Calculations on Ti(N(CH3)2)2Cl2 adsorbed on Al-terminated γ-TiAl(110) precovered with 3.7 CH3CH(CH2)CH3 per nm² (slab cell with a surface area of 1.37 nm²) with RPBE//rev-vdW-DF2 (remark: the same calculation in rev-vdW-DF2 missed its lab check on clean surfaces; the surface itself rearranges; may include a further rebuilding of the surface; it binds differently on the clean surface) yield a change in adsorption energy from the clean surface (positive if weaker) of 0.68 eV.

With r²SCAN+rVV10, we obtain for one S atom on free-standing monolayer h-BN with a vacancy cluster of one N and its three nearest neighbours (at its deepest site) (remark: bonds of the sheet break open) a calculated gap between the filled and empty levels at Γ (in a periodic sheet of 68 atoms) of 0.59 eV.